{"compound": "hydroxylated α-cristobalite SiO2(101) (single silanols, 4.9 OH/nm²)", "system": "band of the free O-H stretch of weakly hydrogen-bonded OH2 bonded to Y (one mode per cell) at the reacting site after the step Y-O-H* + HfCl4 → Y-O-HfCl3* + HCl (earlier: YCp3 binds at O-H and loses Cp as CpH, then H2O replaces the grafted group's Cp with OH, releasing CpH (twice)), 1.6 nm² surface cell", "method": "DFT-PBEsol", "remark": "another conformer than in r2SCAN+rVV10; one OH had gained or lost an atom beforehand, which the equation doesn't show; the product may have lower forms", "average bond length for the stretching mode [Å]": 0.989}